Computed values

Q: What does r2SCAN+rVV10 give for a Hf atom (in C6H18HfN3; bonded to 3 N, and to O of the surface) of the adsorbed product of the step O-H* + Hf(NMe2)4 → O-Hf(NMe2)3* + HNMe2 on β-Si3N4(0001) with 6.0 OH and 6.0 NH per nm² (coverage 0.67 per nm²) (remark: the surface is metastable, as it has a lower form; the product may have lower forms)?
A: The Hf–N bond length is 2.01 Å, the length of the Hf-O bond to the substrate is 2.03 Å and the vertical position with respect to the top non-H surface atom prior to adsorption is 2.0 Å.

Task: estimate the r2SCAN+rVV10 result for a Hf atom (in C6H18HfN3; bonded to 3 N, and to Si of the surface) of the adsorbed product of the step Si-H* + Hf(NMe2)4 → Si-Hf(NMe2)3* + HNMe2 on (0001) face of SiC (4H polytype) in which every outermost silicon atom carries one hydrogen atom (surface coverage 1.02 nm⁻²) (remark: the product may have lower forms).
Answer: Hf–N bond length 2.02 Å, length of the Hf-Si bond to the substrate 2.92 Å and vertical position with respect to the top non-H surface atom prior to adsorption 3.1 Å